Computed values

crystal & symmetry & system & functional & remark & result \\
\hline
a-HfO$_{2}$ (6.7 OH/nm²) & - & Cl atom (bonded to Ge; accepting an H bond from O; one of 3 alike) of intact adsorbed GeCl4, surface concentration Γ = 0.84 nm⁻² & PBEsol ΔSCF on r2SCAN+rVV10 geometries & not checked against measurements; one small patch, and a learned potential made the glass; at best metastable, as a reacted form is lower & core-level Cl 2p3/2 binding-energy shift (relative to Cl bonded to Ge in gaseous GeCl4) -3.49 eV \\
H$_{2}$O* + Cl* → HCl* + OH* over Rh(211) at an Cl precoverage of 5.6 per nm² & - & supercell area of 1.07 nm² & r2SCAN+rVV10//rev-vdW-DF2 & the same calculation in rev-vdW-DF2 missed its lab check on clean surfaces' barriers; the slab's lower magnetic state isn't used & activation barrier from the separately adsorbed reactants 1.60 eV; reverse activation barrier from the separately adsorbed products 0.50 eV; energy of the transition state less that on the clean surface, both relative to the gas 1.11 eV \\
the reaction N2H4* → NH2NH* + H* on Mo(321) precovered with 2.4 (Cp) per nm² & - & 1.67 nm² cell & RPBE//rev-vdW-DF2 & the layer has a lower arrangement that the search missed; the clean surface's cell may differ in width & energy of the transition state less that on the clean surface, both relative to the gas 0.30 eV \\
Al & Fm$\bar{3}$m, #225 & Y impurity & optB86b-vdW on r2SCAN geometries & the same calculation in r2SCAN missed its lab check on differences between solutes & equilibrium activation energy of diffusion by vacancies, from its most stable site 0.83 eV \\